- orthorhombic BaCaGe in #62: r2SCAN EFG Vzz (Ba) 7.44 ×10²¹ V/m², quadrupole asymmetry parameter for barium 0.41, magnitude of the Ba quadrupole coupling constant 42.4 MHz, max. NQR freq. (Ba) 21.8 MHz, EFG Vzz (Ca) -0.33 ×10²¹ V/m², quadrupole asymmetry parameter for calcium 0.34
- rhombohedral Ra3V2S8 in #166: r2SCAN+rVV10 EFG Vzz (V) -1.63 ×10²¹ V/m², quadrupole asymmetry parameter for vanadium 0.00, magnitude of the V quadrupole coupling constant 2.05 MHz, max. NQR freq. (V) 0.438 MHz
- orthorhombic Zr2Tc in #63: r2SCAN EFG Vzz (Tc) 5.32 ×10²¹ V/m², quadrupole asymmetry parameter for technetium 0.56, magnitude of the Tc quadrupole coupling constant 16.6 MHz, max. NQR freq. (Tc) 2.69 MHz
- tetragonal BiCuMg30O32 in #123: r2SCAN EFG Vzz (Bi) 4.85 ×10²¹ V/m², quadrupole asymmetry parameter for bismuth 0.00, magnitude of the Bi quadrupole coupling constant 49.4 MHz, max. NQR freq. (Bi) 8.24 MHz, EFG Vzz (Cu) 0.24 ×10²¹ V/m², quadrupole asymmetry parameter for copper 0.00
- monoclinic Y4NiRh in #15: r2SCAN EFG Vzz (Ni) 5.14 ×10²¹ V/m², quadrupole asymmetry parameter for nickel 0.71, magnitude of the Ni quadrupole coupling constant 20.2 MHz, max. NQR freq. (Ni) 10.9 MHz, EFG Vzz (Rh) 7.01 ×10²¹ V/m², quadrupole asymmetry parameter for rhodium 0.69
- triclinic C10H14B2Cl4N2O4Pt in #2: r2SCAN+rVV10 EFG Vzz (N) 1.49 ×10²¹ V/m², quadrupole asymmetry parameter for nitrogen 0.30, magnitude of the N quadrupole coupling constant 0.735 MHz, max. NQR freq. (N) 0.607 MHz, EFG Vzz (B) 2.96 ×10²¹ V/m², quadrupole asymmetry parameter for boron 0.28
- tetragonal Cs3ZnH5 in #140: r2SCAN EFG Vzz (Zn) -0.71 ×10²¹ V/m², quadrupole asymmetry parameter for zinc 0.00, magnitude of the Zn quadrupole coupling constant 2.10 MHz, max. NQR freq. (Zn) 0.629 MHz
- orthorhombic Ti2TaAl3 in #65: r2SCAN EFG Vzz (Ti) 3.09 ×10²¹ V/m², quadrupole asymmetry parameter for titanium 0.01, magnitude of the Ti quadrupole coupling constant 18.5 MHz, max. NQR freq. (Ti) 3.96 MHz, EFG Vzz (Ta) 12.1 ×10²¹ V/m², quadrupole asymmetry parameter for tantalum 0.07
- CeMn2B6 in Immm: r2SCAN EFG Vzz (Mn) -2.93 ×10²¹ V/m², quadrupole asymmetry parameter for manganese 0.72, magnitude of the Mn quadrupole coupling constant 23.4 MHz, max. NQR freq. (Mn) 6.47 MHz
- monoclinic Y2AcIn3Te6 in #12: r2SCAN+rVV10 EFG Vzz (Y) -0.77 ×10²¹ V/m², quadrupole asymmetry parameter for yttrium 0.85, EFG Vzz (Ac) 4.30 ×10²¹ V/m², quadrupole asymmetry parameter for actinium 0.87
- orthorhombic Fr2CdH4 in #62: r2SCAN EFG Vzz (Cd) 1.73 ×10²¹ V/m², quadrupole asymmetry parameter for cadmium 0.50
- monoclinic BaSrGeSe4 in #11: r2SCAN+rVV10 EFG Vzz (Ba) 4.25 ×10²¹ V/m², quadrupole asymmetry parameter for barium 0.64, magnitude of the Ba quadrupole coupling constant 24.3 MHz, max. NQR freq. (Ba) 12.9 MHz, EFG Vzz (Sr) -3.32 ×10²¹ V/m², quadrupole asymmetry parameter for strontium 0.89